Calculated properties

When K$_2$(PF$_6$)F$_2$ in C2/m is calculated with DFT-r2SCAN, the fully spin-polarised energy range at the top of the valence band is 0.48 eV and the conduction band edge splitting ΔE$_c$ between spin channels is 4.96 eV.